First-principles data

crystal & space group & functional & calculated band gap [eV] \\
\hline
InAl5P5Sb & Cm & DD-r2SCANH & 1.57 \\